DFT results

## monoclinic lithium disilicate (#14)
HSE06 results
calculated E_gap: 7.08 eV

## AgGaSiTe4 (I-4)
r²SCAN results
r2SCAN high-frequency relative permittivity: 8.95

## rhombohedral MgNi(BO3)2 (#148)
r²SCAN+U results
D_calc: 3.91 g/cm3
ΔE vs. competing phases: 98 meV atom⁻¹

## Ba3Sr2Co2N4 (P21/c)
r²SCAN results
D_calc: 4.95 g/cm3
ΔE vs. competing phases: 16 meV atom⁻¹
E_coh per atom: 4.10 eV atom⁻¹